DFT results

r2SCAN+rVV10 run on 4L-MoSe2 in the AbA-BcB-AbA-BcB configuration, sites lettered from the bottom, anions in capitals, in an applied vertical field D/ε0, positive upward, atoms held fixed, steps are vacuum above minus below, without the applied field's own drop (remark: not checked against measurements) finished: potential jump in a 2 V/nm applied perpendicular field = 4421.5 mV
rev-vdW-DF2 run on bilayer van der Waals heterostructure of MoSe2 on WSe2 with parallel alignment and AbA CaC stacking order, sites lettered from the bottom, anions in capitals, strained to a common lattice, in an applied vertical field D/ε0, positive upward, atoms held fixed, steps are vacuum above minus below, without the applied field's own drop (remark: not checked against measurements) finished: potential jump in a 2 V/nm applied perpendicular field = 2284.4 mV